Cu1 Ga2 La1 Ni4 (space group R-3m) by r2SCAN meta-GGA => ε_2 at 0.5 eV excluding the intraband (Drude) term 74, ε_2 at 0.75 eV excluding the intraband (Drude) term 55, ε_2 at 1 eV excluding the intraband (Drude) term 45, ε_2 at 1.25 eV excluding the intraband (Drude) term 33, ε_2 at 1.5 eV excluding the intraband (Drude) term 23, ε_2 at 2 eV excluding the intraband (Drude) term 18
Al3 Cu1 Hf1 Rh2 Zr2 (space group Amm2) by r2SCAN meta-GGA => ε_2 at 3 eV excluding the intraband (Drude) term 14, ε_2 at 5 eV excluding the intraband (Drude) term 9.8
Au2 Pd2 V1 (space group I4/mmm) by r2SCAN meta-GGA => ε_2 at 3 eV excluding the intraband (Drude) term 14, ε_2 at 5 eV excluding the intraband (Drude) term 5.6
Au5 Zn6 (space group Immm) by r2SCAN meta-GGA => ε_2 at 0.5 eV excluding the intraband (Drude) term 97, ε_2 at 0.75 eV excluding the intraband (Drude) term 78, ε_2 at 1 eV excluding the intraband (Drude) term 40, ε_2 at 1.25 eV excluding the intraband (Drude) term 27, ε_2 at 1.5 eV excluding the intraband (Drude) term 17, ε_2 at 2 eV excluding the intraband (Drude) term 11
Au1 V7 (space group Pm-3) by r2SCAN meta-GGA => ε_2 at 0.5 eV excluding the intraband (Drude) term 73, ε_2 at 0.75 eV excluding the intraband (Drude) term 67, ε_2 at 1 eV excluding the intraband (Drude) term 65, ε_2 at 1.25 eV excluding the intraband (Drude) term 47, ε_2 at 1.5 eV excluding the intraband (Drude) term 48, ε_2 at 2 eV excluding the intraband (Drude) term 26
Ba6PdPt2 (space group P-31m) by r2SCAN+rVV10 => ε_2 at 3 eV excluding the intraband (Drude) term 4.5, ε_2 at 5 eV excluding the intraband (Drude) term 3.4
Au1 La6 S5 (space group C2/m) by r2SCAN+rVV10 => ε_2 at 0.5 eV excluding the intraband (Drude) term 51, ε_2 at 0.75 eV excluding the intraband (Drude) term 47, ε_2 at 1 eV excluding the intraband (Drude) term 39, ε_2 at 1.25 eV excluding the intraband (Drude) term 24, ε_2 at 1.5 eV excluding the intraband (Drude) term 10, ε_2 at 2 eV excluding the intraband (Drude) term 3.9
Ru3 W1 (space group Pm-3m) by r2SCAN meta-GGA => ε_2 at 3 eV excluding the intraband (Drude) term 29, ε_2 at 5 eV excluding the intraband (Drude) term 12
C2 Ti1 V2 (space group Immm) by r2SCAN meta-GGA => ε_2 at 3 eV excluding the intraband (Drude) term 11, ε_2 at 5 eV excluding the intraband (Drude) term 11
Hg1 Tl1 (space group Pm-3m) by r2SCAN meta-GGA => ε_2 at 0.5 eV excluding the intraband (Drude) term 41, ε_2 at 0.75 eV excluding the intraband (Drude) term 11, ε_2 at 1 eV excluding the intraband (Drude) term 4.2, ε_2 at 1.25 eV excluding the intraband (Drude) term 3.1, ε_2 at 1.5 eV excluding the intraband (Drude) term 3.5, ε_2 at 2 eV excluding the intraband (Drude) term 3.5
B1 La1 Ni1 Rh2 (space group P4/mmm) by r2SCAN meta-GGA => ε_2 at 3 eV excluding the intraband (Drude) term 15, ε_2 at 5 eV excluding the intraband (Drude) term 12
LaZnSnH (space group P4/nmm) by r2SCAN meta-GGA => ε_2 at 0.5 eV excluding the intraband (Drude) term 26, ε_2 at 0.75 eV excluding the intraband (Drude) term 24, ε_2 at 1 eV excluding the intraband (Drude) term 29, ε_2 at 1.25 eV excluding the intraband (Drude) term 20, ε_2 at 1.5 eV excluding the intraband (Drude) term 23, ε_2 at 2 eV excluding the intraband (Drude) term 21